Computed values

ordered Na₀.₅Li₀.₅Sn₂O₃ (space group P3̄m1) by HSE06 hybrid DFT → computed energy band gap 0.00 eV
Ta₂WCN₂ (space group Pm) by PET-MAD-S 1.6 (machine-learned potential) → Hill-averaged shear modulus G_H 155.1 GPa, Young's modulus E in the Hill approximation 395.7 GPa
ZrSSe, 2D slab by HSE06@PBE → computed energy band gap 1.51 eV
zirconium germanate (space group Cmmm) by GGA-PBE → average electron effective mass 0.35 m_0
GeSc2Te4 (space group I-4m2) by DFT-LDA → enthalpy of formation -0.85 eV atom⁻¹
ZrTaAl₄ (space group Imma) by GGA-PBE → cell volume per atom 17.1 Å³/atom
TaVMo₂O₁₁ (space group R3m) by r2SCAN+rVV10 (remark: doubtful: it includes the strain energy of another functional's geometry) → enthalpy of formation -2.40 eV atom⁻¹
zinc pyroarsenate (space group C2/m) by r2SCAN meta-GGA → average electron effective mass 0.30 m_0
LiAlVP₃ (space group Ama2) by PET-MAD-S 1.6 (machine-learned potential) (remark: doubtful: it relaxed to a cell whose proportions differ from the given one's by over 8%) → enthalpy of formation -0.36 eV atom⁻¹
ordered Li₃OCl₀.₅Br₀.₅ (space group P4/mmm), [001] axis strained uniaxially by +1.2% by GGA-PBE → unit-cell edge length a 3.923 Å, lattice parameter c 7.970 Å, ρ 2.558 g/cm³, nearest-neighbor distance averaged over all atoms 2.127 Å, distance from lithium to the closest atom in its first coordination shell 1.951 Å, longest Li bond length in the first coordination shell 2.034 Å
indium(III) oxide (space group P3̄m1) by GGA-PBE (remark: doubtful) → mean high-frequency relative permittivity 6.298; vs experimental value: In2O3 (Ia-3): electronic permittivity 4.5
TiSiC₂ (space group P3m1) by MACE-MPA-0 (machine-learned potential) → single-crystal elastic constant C44 52.78 GPa